{"compound": "MoTa3C4", "space_group": "R-3m, No. 166", "method": "r2SCAN+SOC", "mean atomic volume [Å³/atom]": 10.9}
{"compound": "Pt5Fe3Mn2", "space_group": "P4/mmm, No. 123", "system": "on the lattice of Mn2Fe3Ni5", "method": "MACE-MPA-0 (machine-learned potential)", "single-crystal elastic constant C44 [GPa]": 271.5, "VRH Poisson's ratio": 0.291, "longitudinal wave velocity of the polycrystalline aggregate [km/s]": 6.411, "vt (polycrystal) [km/s]": 3.478, "Debye temperature derived from elastic moduli [K]": 511.2}
{"compound": "SrMgS2O8", "space_group": "R-3", "method": "WC", "remark": "doubtful", "harmonic average of the effective mass of holes over crystal directions [m_0]": 2.985}
{"compound": "Bi4Ag2Mg2Sr3", "space_group": "P-3m1, No. 164", "method": "DFT (LDA)", "remark": "doubtful: it includes the strain energy of another functional's geometry", "heat of formation [eV atom⁻¹]": -0.64}
{"compound": "Hf3TiC2S2", "space_group": "P-3m1", "method": "DFT-PBEsol", "mean atomic volume [Å³/atom]": 13.9}
{"compound": "AgRbSiCl6", "space_group": "P312, No. 149", "system": "at 4 GPa", "method": "WC", "strong-absorption onset (α = 10 μm⁻¹) [eV]": 4.943, "R(589 nm) [%]": 10.51, "optical constant n at 589 nm": 1.959, "optical constant k at λ = 589 nm": 0.000, "optical constant n at 193 nm": 2.227, "optical constant k at λ = 193 nm": 0.304}
{"compound": "AlPt2Mn", "space_group": "Cmmm, No. 65", "method": "DFT-PBEsol", "remark": "not the ground state", "VRH Poisson's ratio": 0.309, "longitudinal wave velocity of the polycrystalline aggregate [km/s]": 4.746, "vt (polycrystal) [km/s]": 2.497, "Debye temperature derived from elastic moduli [K]": 343.2}
{"compound": "Y3SiN", "space_group": "Cmcm, No. 63", "method": "PET-OMat-S (machine-learned potential)", "lowest Γ-point phonon frequency excluding acoustic modes (imaginary reported as negative) [1/cm]": 78.86}
{"compound": "YNi2B2", "space_group": "Fddd", "system": "+1% uniaxial strain along [001]", "method": "DFT-r2SCAN", "density of electronic states g(E) within roughly 0.2 eV on either side of the Fermi level [states/eV per atom]": 0.529, "elastic strain energy [meV atom⁻¹]": 0.517, "uniaxial stress (tension positive) [GPa]": 1.058}
{"compound": "L10 PtNi", "space_group": "P4/mmm, No. 123", "system": "-1.2% biaxial strain in the (100) plane", "method": "DFT-PBEsol", "mean atomic volume [Å³/atom]": 12.7}
{"compound": "WNbSi2C4", "space_group": "P3m1, No. 156", "method": "SCAN", "density of electronic states g(E) within roughly 0.2 eV on either side of the Fermi level [states/eV per atom]": 0.318}
{"compound": "Ir4MnY2As3", "space_group": "P-4m2, No. 115", "method": "DFT-PBEsol", "remark": "not the ground state", "density of electronic states g(E) within roughly 0.2 eV on either side of the Fermi level [states/eV per atom]": 0.479, "spin polarisation in the vicinity of the Fermi level [%]": 7.70, "max. atomic spin moment ms [μB]": 1.930}
{"compound": "CuAsN2", "space_group": "Fdd2, No. 43", "system": "I-42d order", "method": "PET-MAD-S 1.6 (machine-learned potential)", "mean atomic volume [Å³/atom]": 11.0}
{"compound": "NbPt", "space_group": "Pm-3m", "method": "DFT-PBEsol", "remark": "doubtful: the cell is unstable against strain in DFT", "single-crystal elastic constant C11 [GPa]": 91.63, "single-crystal elastic constant C12 [GPa]": 308.7, "single-crystal elastic constant C44 [GPa]": 38.87}
{"compound": "Sn5Au6", "space_group": "C2/m, No. 12", "method": "DFT-HSE06", "density of electronic states g(E) within roughly 0.4 eV on either side of the Fermi level [states/eV per atom]": 0.330}
{"compound": "C2H6Hg", "space_group": "P21/c, No. 14", "method": "PBEsol+D3(BJ)", "mean atomic volume [Å³/atom]": 9.6}